DFT results

With DFT (r2SCAN), we obtain for non-ferroelectric orthorhombic Hf0.5Zr0.5O2 with Pbcn symmetry (+3% biaxial strain relative to the polar phase's (101) plane, lowest-energy orientation for this phase, one Hf16Zr16O64 SQS cell) (remark: not checked against measurements) an energy difference from the polar Pca2_1 film, E − E_film(Pca2_1) of -12.7 meV per formula unit. With HSE06 on r²SCAN+rVV10 geometries, we obtain for monoclinic (P21/c) HfO2 with Sc on 12.5% of the cation sites and compensating vacancies on 3.12% of the O sites (clamped to the polar phase's (111) plane at +2% biaxial strain, in its own lowest orientation, one quasi-random Hf28Sc4O62 cell) (remark: not checked against measurements) an energy difference from the polar Pca2_1 film, E − E_film(Pca2_1) of 12.0 meV per formula unit. Calculations on antipolar orthorhombic (Pbca) Hf0.5Zr0.5O2 with N on 3.12% of the anion sites and compensating vacancies on 1.56% of the O sites (clamped to the polar phase's (111) plane at +2% biaxial strain, in its own lowest orientation, one quasi-random Hf16Zr16O61N2 cell) with r²SCAN+rVV10 (remark: not checked against measurements) yield an energy difference from the polar Pca2_1 film, E − E_film(Pca2_1) of -5.4 meV per formula unit. Calculations on polar orthorhombic (Pca21) HfO2 with Ba on 6.25% of the cation sites and compensating vacancies on 3.12% of the O sites (clamped to the polar phase's (111) plane at +2% biaxial strain, in its own lowest orientation, one quasi-random Hf30Ba2O62 cell) with DFT (PBEsol) (remark: not checked against measurements) yield an energy difference from the polar Pca2_1 film, E − E_film(Pca2_1) of 0.0 meV per formula unit. With DFT-LDA, we obtain for the P21/c monoclinic phase of Hf0.5Zr0.5O2 with Er dopants at 6.25% of cation sites and charge-neutralizing O vacancies at 1.56% of sites (0% biaxial strain relative to the polar phase's (001) plane, lowest-energy orientation for this phase, one Hf15Zr15Er2O63 SQS cell) (remark: not checked against measurements) an energy difference from the polar Pca2_1 film, E − E_film(Pca2_1) of -26.5 meV per formula unit. With DFT (PBEsol), we obtain for polar o-HfO2 with 6.25% of the cations replaced by Gd and 1.56% of the O sites left vacant as compensation (+2% biaxial strain relative to the polar phase's (001) plane, lowest-energy orientation for this phase, one Hf30Gd2O63 SQS cell) (remark: not checked against measurements) an energy difference from the polar Pca2_1 film, E − E_film(Pca2_1) of -14.3 meV per formula unit. With DFT-LDA, we obtain for polar o-Hf0.5Zr0.5O2 with 3.12% of the cations replaced by Ba and 1.56% of the O sites left vacant as compensation (+2% biaxial strain relative to the polar phase's (111) plane, lowest-energy orientation for this phase, one Zr16Hf15BaO63 SQS cell) (remark: not checked against measurements) an energy difference from the polar Pca2_1 film, E − E_film(Pca2_1) of 0.0 meV per formula unit. Calculations on polar o-Hf0.5Zr0.5O2 with 12.5% of the cations replaced by La and 3.12% of the O sites left vacant as compensation (+2% biaxial strain relative to the polar phase's (001) plane, lowest-energy orientation for this phase, one Hf14Zr14La4O62 SQS cell) with HSE06 on r²SCAN+rVV10 geometries (remark: not checked against measurements; the polar phase is strongly distorted; the best-oriented polar phase is strongly distorted) yield an energy difference from the polar Pca2_1 film, E − E_film(Pca2_1) of -10.1 meV per formula unit. Calculations on the P21/c monoclinic phase of Hf0.5Zr0.5O2 with Y dopants at 12.5% of cation sites and charge-neutralizing O vacancies at 3.12% of sites (0% biaxial strain relative to the polar phase's (001) plane, lowest-energy orientation for this phase, one Hf14Zr14Y4O62 SQS cell) with DFT-LDA (remark: not checked against measurements) yield an energy difference from the polar Pca2_1 film, E − E_film(Pca2_1) of -8.9 meV per formula unit. Calculations on polar o-ZrO2 with 12.5% of the cations replaced by Sc and 3.12% of the O sites left vacant as compensation (+2% biaxial strain relative to the polar phase's (001) plane, lowest-energy orientation for this phase, one Zr28Sc4O62 SQS cell) with r²SCAN+rVV10 (remark: not checked against measurements; the polar phase is strongly distorted) yield an energy difference from the polar Pca2_1 film, E − E_film(Pca2_1) of -14.1 meV per formula unit. With DFT (PBEsol), we obtain for Hf0.5Zr0.5O2 + 12.5 at.% Gd (cation basis), orthorhombic Pbca, antipolar, with 3.12% of O sites empty to balance the dopant charge (0% biaxial strain relative to the polar phase's (001) plane, lowest-energy orientation for this phase, one Hf14Zr14Gd4O62 SQS cell) (remark: not checked against measurements) an energy difference from the polar Pca2_1 film, E − E_film(Pca2_1) of 0.7 meV per formula unit. With r²SCAN+rVV10, we obtain for polar orthorhombic (Pca21) HfO2 with Be on 3.12% of the cation sites and compensating vacancies on 1.56% of the O sites (clamped to the polar phase's (111) plane at -2% biaxial strain, in its own lowest orientation, one quasi-random Hf31BeO63 cell) (remark: not checked against measurements) an energy difference from the polar Pca2_1 film, E − E_film(Pca2_1) of 0.0 meV per formula unit. Calculations on HfO2 + 12.5 at.% Y (cation basis), orthorhombic Pbca, antipolar, with 3.12% of O sites empty to balance the dopant charge (0% biaxial strain relative to the polar phase's (111) plane, lowest-energy orientation for this phase, one Hf28Y4O62 SQS cell) with HSE06 on r²SCAN+rVV10 geometries (remark: not checked against measurements) yield an energy difference from the polar Pca2_1 film, E − E_film(Pca2_1) of -1.4 meV per formula unit. Calculations on charge-compensated Y-doped tetragonal ZrO2 (P42/nmc) with Y on 12.5% of cation sites and vacancies on 3.12% of O sites (-2% biaxial strain relative to the polar phase's (001) plane, lowest-energy orientation for this phase, one Zr28Y4O62 SQS cell) with r²SCAN+rVV10 (remark: this method missed its lab check; a more distorted form of the stress-free polar phase is lower) yield an energy difference from the polar Pca2_1 film, E − E_film(Pca2_1) of -65.3 meV per formula unit. Calculations on Hf0.5Zr0.5O2 + 6.25 at.% Y + 6.25 at.% Ta (cation basis), orthorhombic Pbca, antipolar (0% biaxial strain relative to the polar phase's (001) plane, lowest-energy orientation for this phase, one Hf14Zr14Y2Ta2O64 SQS cell) with DFT (r2SCAN) (remark: not checked against measurements) yield an energy difference from the polar Pca2_1 film, E − E_film(Pca2_1) of -11.1 meV per formula unit. Calculations on oxygen-deficient tetragonal ZrO2 (P42/nmc), 1.56% of O sites vacant with no charge compensation (clamping: polar-phase (111) plane at -2% biaxial strain, orientation: lowest in energy for this phase, cell: Zr32O63) with HSE06 on r²SCAN+rVV10 geometries (remark: the same calculation in r2SCAN+rVV10 missed its lab check) yield an energy difference from the polar Pca2_1 film, E − E_film(Pca2_1) of 7.4 meV per formula unit. Calculations on polar o-Hf0.5Zr0.5O2 with 6.25% of the cations replaced by Al and 1.56% of the O sites left vacant as compensation (+1% biaxial strain relative to the polar phase's (001) plane, lowest-energy orientation for this phase, one Hf15Zr15Al2O63 SQS cell) with r²SCAN+rVV10 (remark: not checked against measurements) yield an energy difference from the polar Pca2_1 film, E − E_film(Pca2_1) of -5.0 meV per formula unit. Calculations on antipolar orthorhombic (Pbca) ZrO2 with uncompensated vacancies on 3.12% of the O sites (clamped to the polar phase's (001) plane at -2% biaxial strain, in its own lowest orientation, Zr32O62 cell) with HSE06 on r²SCAN+rVV10 geometries (remark: not checked against measurements) yield an energy difference from the polar Pca2_1 film, E − E_film(Pca2_1) of -31.8 meV per formula unit. Calculations on polar orthorhombic (Pca21) HfO2 with Sc on 6.25% of the cation sites and compensating vacancies on 1.56% of the O sites (clamped to the polar phase's (111) plane at 0% biaxial strain, in its own lowest orientation, one quasi-random Hf30Sc2O63 cell) with HSE06 on r²SCAN+rVV10 geometries (remark: not checked against measurements) yield an energy difference from the polar Pca2_1 film, E − E_film(Pca2_1) of -0.4 meV per formula unit. Calculations on the P21/c monoclinic phase of ZrO2 with Ca dopants at 6.25% of cation sites and charge-neutralizing O vacancies at 3.12% of sites (0% biaxial strain relative to the polar phase's (001) plane, lowest-energy orientation for this phase, one Zr30Ca2O62 SQS cell) with DFT (PBEsol) (remark: not checked against measurements; the polar phase is strongly distorted) yield an energy difference from the polar Pca2_1 film, E − E_film(Pca2_1) of -28.9 meV per formula unit. With DFT-LDA, we obtain for tetragonal (P42/nmc) ZrO2 with Ce on 12.5% of the cation sites (clamped to the polar phase's (111) plane at -2% biaxial strain, in its own lowest orientation, one quasi-random Zr28Ce4O64 cell) (remark: the same calculation in r2SCAN+rVV10 missed its lab check) an energy difference from the polar Pca2_1 film, E − E_film(Pca2_1) of -33.2 meV per formula unit. With HSE06 on r²SCAN+rVV10 geometries, we obtain for polar o-HfO2 with 6.25% of the cations replaced by La and 1.56% of the O sites left vacant as compensation (-2% biaxial strain relative to the polar phase's (111) plane, lowest-energy orientation for this phase, one Hf30La2O63 SQS cell) (remark: not checked against measurements) an energy difference from the polar Pca2_1 film, E − E_film(Pca2_1) of -2.8 meV per formula unit. With r²SCAN+rVV10, we obtain for monoclinic (P21/c) ZrO2 with Lu on 6.25% of the cation sites and compensating vacancies on 1.56% of the O sites (clamped to the polar phase's (111) plane at +2% biaxial strain, in its own lowest orientation, one quasi-random Zr30Lu2O63 cell) (remark: not checked against measurements) an energy difference from the polar Pca2_1 film, E − E_film(Pca2_1) of -7.9 meV per formula unit. With DFT (r2SCAN), we obtain for polar o-ZrO2 with 6.25% of the cations replaced by In and 1.56% of the O sites left vacant as compensation (-2% biaxial strain relative to the polar phase's (111) plane, lowest-energy orientation for this phase, one Zr30In2O63 SQS cell) (remark: not checked against measurements) an energy difference from the polar Pca2_1 film, E − E_film(Pca2_1) of 0.0 meV per formula unit. With DFT-LDA, we obtain for the antipolar Pbca phase of ZrO2 with 3.12% of anion sites occupied by N and 1.56% of O sites left vacant for charge compensation (clamping: polar-phase (111) plane at 0% biaxial strain, orientation: lowest in energy for this phase, cell: Zr32O61N2) (remark: not checked against measurements) an energy difference from the polar Pca2_1 film, E − E_film(Pca2_1) of -9.6 meV per formula unit. With r²SCAN+rVV10, we obtain for Hf0.5Zr0.5O2 + 6.25 at.% Sr (cation basis), orthorhombic Pbca, antipolar, with 3.12% of O sites empty to balance the dopant charge (0% biaxial strain relative to the polar phase's (111) plane, lowest-energy orientation for this phase, one Hf15Zr15Sr2O62 SQS cell) (remark: not checked against measurements) an energy difference from the polar Pca2_1 film, E − E_film(Pca2_1) of -22.3 meV per formula unit. Calculations on antipolar orthorhombic (Pbca) ZrO2 (clamped to the polar phase's (101) plane at -1% biaxial strain, in its own lowest orientation) with DFT (r2SCAN) (remark: not checked against measurements) yield an energy difference from the polar Pca2_1 film, E − E_film(Pca2_1) of -14.2 meV per formula unit. With DFT-LDA, we obtain for N-doped Pca2₁ HfO2 with N substituting on 3.12% of the anion sublattice and compensating O vacancies on 1.56% of O sites (clamping: polar-phase (111) plane at -2% biaxial strain, orientation: lowest in energy for this phase, cell: Hf32O61N2) (remark: not checked against measurements) an energy difference from the polar Pca2_1 film, E − E_film(Pca2_1) of -0.2 meV per formula unit. With DFT (r2SCAN), we obtain for Hf0.5Zr0.5O2 + 3.12 at.% Sr (cation basis), orthorhombic Pbca, antipolar, with 1.56% of O sites empty to balance the dopant charge (+3% biaxial strain relative to the polar phase's (111) plane, lowest-energy orientation for this phase, one Zr16Hf15SrO63 SQS cell) (remark: not checked against measurements) an energy difference from the polar Pca2_1 film, E − E_film(Pca2_1) of 3.7 meV per formula unit. With DFT-LDA, we obtain for polar orthorhombic HfO2 (space group 29) with a cation-site Sn fraction of 6.25% (-2% biaxial strain relative to the polar phase's (111) plane, lowest-energy orientation for this phase, one Hf30Sn2O64 SQS cell) (remark: not checked against measurements) an energy difference from the polar Pca2_1 film, E − E_film(Pca2_1) of -0.5 meV per formula unit. With DFT (PBEsol), we obtain for charge-compensated Ca-doped tetragonal HfO2 (P42/nmc) with Ca on 6.25% of cation sites and vacancies on 3.12% of O sites (0% biaxial strain relative to the polar phase's (001) plane, lowest-energy orientation for this phase, one Hf30Ca2O62 SQS cell) (remark: the same calculation in r2SCAN+rVV10 missed its lab check; the tetragonal cell is distorted, and is tetragonal only on average) an energy difference from the polar Pca2_1 film, E − E_film(Pca2_1) of 1.7 meV per formula unit. With DFT (r2SCAN), we obtain for monoclinic (P21/c) HfO2 with Er on 6.25% of the cation sites and compensating vacancies on 1.56% of the O sites (clamped to the polar phase's (111) plane at -2% biaxial strain, in its own lowest orientation, one quasi-random Hf30Er2O63 cell) (remark: not checked against measurements; the monoclinic phase is strongly distorted) an energy difference from the polar Pca2_1 film, E − E_film(Pca2_1) of -9.8 meV per formula unit.